Calculations on NiPtF₆ (Fm3̄m) with r²SCAN+U yield a ΔE to next VB (same spin) of 0.00 eV.
With r²SCAN+U, we obtain for FeSnSbO₆ (P4₂nm) a ΔE to next VB (same spin) of 0.21 eV.
Calculations on Cs₂KU₂O₇ (Cmcm) with r²SCAN+U yield a ΔE to next VB (same spin) of 0.00 eV and an absolute VBM↑–VBM↓ separation of 0.84 eV.
Calculations on BaPbCu2F8 (I422) with r²SCAN yield a ΔE to next VB (same spin) of 0.00 eV.
With r²SCAN, we obtain for Bi₃O₂(AsO₄)₂ (P1̄) a ΔE to next VB (same spin) of 0.00 eV.
With r²SCAN, we obtain for Sr₂CdReO₆ (C2/m) a ΔE to next VB (same spin) of 2.42 eV.
With r²SCAN, we obtain for TlV₂S₄ (Imm2) a ΔE to next VB (same spin) of 0.41 eV.
With r²SCAN+rVV10, we obtain for Cs₂PuI₄Cl₂ (C2/m) a ΔE to next VB (same spin) of 0.01 eV.
Calculations on BiMgFeO5 (P21/c) with r²SCAN+U yield a ΔE to next VB (same spin) of 0.00 eV.
With r²SCAN+U, we obtain for Mn₃Cr₂Sb(PO₄)₆ (P1) a ΔE to next VB (same spin) of 0.03 eV.
Calculations on Li₃FeRhO₅ (P1̄) with r²SCAN+U yield a ΔE to next VB (same spin) of 0.00 eV.
Calculations on Li₃Cr₃SiO₈ (R3̄m) with r²SCAN+U yield a ΔE to next VB (same spin) of 0.02 eV.
Calculations on AgCo₂GaF₈ (C2/m) with r²SCAN+U yield a ΔE to next VB (same spin) of 0.57 eV.
Calculations on Na2Cu2NpSe4 (C2/m) with r²SCAN yield a ΔE to next VB (same spin) of 0.42 eV.
Calculations on Gd₃RuO₇ (Cmcm) with r²SCAN yield a ΔE to next VB (same spin) of 0.00 eV.
With r²SCAN+rVV10, we obtain for Tl₂Bi₂USe₆ (C2/m) a ΔE to next VB (same spin) of 0.00 eV.
With r²SCAN+U, we obtain for Tl₄SrMn₃F₁₂ (Im3̄m) a ΔE to next VB (same spin) of 0.00 eV.
Calculations on RbLi₂PuI₆ (R3) with r²SCAN+rVV10 yield a ΔE to next VB (same spin) of 0.11 eV and an absolute VBM↑–VBM↓ separation of 0.76 eV.
With r²SCAN+U, we obtain for Na₃NiPd₃O₈ (C2/m) a ΔE to next VB (same spin) of 0.05 eV.
Calculations on SrFeF₆ (P1̄) with r²SCAN+U yield a ΔE to next VB (same spin) of 1.11 eV and an absolute VBM↑–VBM↓ separation of 0.94 eV.
With r²SCAN, we obtain for GdAg2O4 (C2/c) a ΔE to next VB (same spin) of 0.00 eV.
With r²SCAN+U+rVV10, we obtain for Li₂SrMnCl₈ (P1̄) a ΔE to next VB (same spin) of 0.00 eV.
With r²SCAN+U, we obtain for LuV₂O₆ (P1̄) a ΔE to next VB (same spin) of 0.00 eV.
With r²SCAN+rVV10, we obtain for Cs₃Pd₂Cl₇ (I4/mmm) a ΔE to next VB (same spin) of 0.00 eV.
With r²SCAN+U+rVV10, we obtain for TlNiInBr₆ (P312) a ΔE to next VB (same spin) of 0.13 eV.
With r²SCAN+rVV10, we obtain for C₂₄H₂₄MnN₆O₁₀ (P1̄) a ΔE to next VB (same spin) of 0.61 eV and an absolute VBM↑–VBM↓ separation of 1.88 eV.
Calculations on AgCd₂ZnF₈ (P1̄) with r²SCAN yield a ΔE to next VB (same spin) of 0.07 eV.
Calculations on C24H30Fe4O14 (P-1) with r²SCAN+rVV10 yield a ΔE to next VB (same spin) of 0.95 eV.
With r²SCAN+U, we obtain for SrCr2O4 (Pmmn) a ΔE to next VB (same spin) of 0.00 eV.
Calculations on SrCoF4 (I4/mcm) with r²SCAN+U yield a ΔE to next VB (same spin) of 0.15 eV.
Calculations on KAmO2(CO3) (P63/mmc) with r²SCAN yield a ΔE to next VB (same spin) of 0.90 eV.
With r²SCAN, we obtain for Gd2O2(SeO4) (I-42m) a ΔE to next VB (same spin) of 0.06 eV.